Relaxed structures from a DFT study of the gas-phase oxidative addition Co(CH2CHCH2)(CO)2 + SiH4 → CoH(CH2CHCH2)(SiH3)(CO)2

They can include metastable forms and fragments. Learned potentials proposed many of the starting structures.

A free molecule (5 C, 1 Co, 9 H, 2 O and 1 Si atoms, singlet), relaxed in ωB97X-D3(BJ):
18
pbc="F F F"
Co 0.547 0.23 0.118
C -0.054 0.052 -1.86
H 0.308 0.951 -2.366
H 0.107 -0.884 -2.401
C -1.138 0.141 -0.958
H -1.777 -0.727 -0.768
C -1.201 1.289 -0.129
H -1.921 1.307 0.694
H -0.954 2.267 -0.55
C 1.794 -1.004 -0.11
O 2.592 -1.797 -0.302
C 1.546 1.754 0.103
O 2.163 2.709 0.157
H 0.452 0.28 1.619
Si -0.41 -1.324 1.483
H -0.708 -2.516 0.63
H 0.38 -1.865 2.623
H -1.723 -0.863 2.016
